crystal; system; functional; remark; Ga IAO charge (ground state) [e]
a-Al₂O₃ on a-InGaZnO₄; "Ga atom (bonded to 4 O at 1.77 to 1.94 Å; 2.7 Å from the defect's centre; 0.5 Å into the amorphous InGaZnO4 from the interface) at an O vacancy (charge +2; 0.2 Å into the amorphous InGaZnO4 from the interface) in a stack"; HSE06; "one small model of the interface; includes a wider rearrangement of the stack"; 1.14
fully strained Al₀.₂₅Ga₀.₇₅N on (0001) GaN; "Ga atom (bonded to 3 N at 1.93 to 1.94 Å; 2.0 Å from the defect's centre; 3.6 Å into the GaN from the interface at the Ga face (0001) of GaN) at an N vacancy (charge +1; 4.2 Å into the GaN from the interface at the Ga face (0001) of GaN) in a stack"; HSE06; "one small model of the interface; the alloy is an ordered stand-in"; 0.69
non-crystalline Al₂O₃ on the (-201) plane of beta-phase Ga₂O₃; "Ga atom (bonded to 1 H at 1.57 Å and 3 O at 1.88 to 1.93 Å; bonded to the added H; 0.2 Å into the β-Ga2O3 from the interface) at interstitial H (charge -1; 1.1 Å into the amorphous Al2O3 from the interface) in a stack"; HSE06; "one small model of the interface; the glass has partly ordered"; 0.95
amorphous HfO2 on amorphous InGaZn4O7; "Ga atom (bonded to 4 O at 1.83 to 1.88 Å; 3.4 Å from the defect's centre; 4.5 Å into the amorphous InGaZn4O7 from the interface) at N on O's site with added H (charge +6; 4.0 Å into the amorphous InGaZn4O7 from the interface) in a stack"; HSE06; "one small model of the interface; includes a wider rearrangement of the stack; an unsure alignment; atoms move off their sites"; 1.00
amorphous Al2O3 on amorphous In3GaZn2O8; "Ga atom (bonded to 3 O at 1.89 to 1.92 Å and 1 In at 2.71 Å; 1.8 Å from the defect's centre; 1.2 Å into the amorphous In3GaZn2O8 from the interface) at an O vacancy (charge 0; 1.1 Å into the amorphous In3GaZn2O8 from the interface) in a stack"; HSE06; "one small model of the interface; includes a wider rearrangement of the stack; atoms move off their sites"; 0.81
Al₂O₃/Ga-terminated GaSb(001); "Ga atom (bonded to 1 H at 1.72 Å, 2 O at 1.95 to 2.03 Å and 2 Sb at 2.72 Å; 0.9 Å into the GaSb from the interface) in a stack"; HSE06; one small model of the interface; 0.48